Q: What does optB88-vdW//r2SCAN+rVV10 give for the reaction O-[C3H9Si]* + Ru(EtCp)2 → O-Ru(EtCp)* + [C3H9Si]EtCp (Ru(EtCp)2 = bis(ethylcyclopentadienyl)ruthenium) at a full inhibitor layer of (diethylamino)trimethylsilane (bound by SiMe3(NEt2) + H* → SiC3H9* + C4H11N; 0.7 per nm²) on methylated amorphous SiO<sub>2</sub> with 2.8 Si-CH<sub>3</sub>/nm² and 1.4 OH/nm² (model of SiOCH) (1.45 nm² of surface per supercell) (remark: not checked against measurements; from a constrained structure, not a true saddle; one patch of a glass that a learned potential made; the slab may have a lower form)?
A: The energy of the transition state with respect to the separated reactants is 3.34 eV and the energy barrier with respect to the adsorbed state is 4.42 eV.